DFT results

formula & space group & case & theory & remark & result \\
\hline
TiSi2 & Fddd & interstitial Ar, most stable site, Ar takes a site of Si and pushes that atom out, Ar next to 5 Ti and 10 Si, host Si displaced off the lattice sites, Ar taken from Ar gas & PBEsol on rescaled r²SCAN geometries & not checked against measurements; the small cell strains the interstitial, raising its energy & solution energy without ZPE correction 8.56 eV; dissolution energy with r2SCAN zero-point correction 8.60 eV \\
non-crystalline ZrSiO$_{4}$ & - & one Ne atom, most stable location in one simulation box, center-to-nearest-atom distance in undisturbed glass: 2.52 Å, shortest contact: Ne···O 2.59 Å & rev-vdW-DF2 on r²SCAN+rVV10 geometries & not checked against measurements; a learned potential made the glass & solution energy (relative to the free gas, negative if bound) 0.11 eV \\
TiAlN2 & I41/amd & Cr on Ti's site, an ordered alloy & RPBE on r²SCAN geometries & not checked against measurements & solution energy of Cr relative to bulk Cr and bulk Ti 2.08 eV \\
rhodium aluminide & Pm$\bar{3}$m, no. 221 & Sb-for-Al substitution, rich limits from the elemental reference phases or the onset of spontaneous vacancy formation, neglecting secondary compound phases & RPBE on r²SCAN geometries & not checked against measurements & solution energy of Sb under Rh-rich conditions, relative to bulk Sb 1.27 eV; solution energy of Sb under Al-rich conditions, relative to bulk Sb 2.86 eV \\
dinickel silicide & Pnma, no. 62 & Mo-for-Ni substitution, most favorable crystallographically distinct site, rich conditions limited only by the pure elements or spontaneous vacancies, no other intermetallics or compounds included & optB86b-vdW on r²SCAN geometries & not checked against measurements & solution energy of Mo under Ni-rich conditions, relative to bulk Mo 0.93 eV; solution energy of Mo under Si-rich conditions, relative to bulk Mo 0.12 eV \\
iridium monosilicide & Pnma, no. 62 & K-for-Si substitution, rich limits from the elemental reference phases or the onset of spontaneous vacancy formation, neglecting secondary compound phases & RPBE on r²SCAN geometries & not checked against measurements; may not be converged with the cell's size & solution energy of K under Ir-rich conditions, relative to bulk K 4.81 eV; solution energy of K under Si-rich conditions, relative to bulk K 6.14 eV \\
Ni2Al3 & P-3m1 & S trapped at a vacancy of Al, the lowest of the inequivalent Al sites, S next to 5 Ni and 6 Al, including the vacancy's formation, S taken from H2S with release of H2, removed Al referred to the pure element & r²SCAN+rVV10 on rescaled r²SCAN geometries & not checked against measurements & solution energy without ZPE correction 1.59 eV; dissolution energy with r2SCAN zero-point correction 1.48 eV \\
trinickel silicide & Pm$\bar{3}$m, no. 221 & Cd-for-Si substitution & RPBE on r²SCAN geometries & not checked against measurements & solution energy of Cd relative to bulk Cd and bulk Si 2.61 eV \\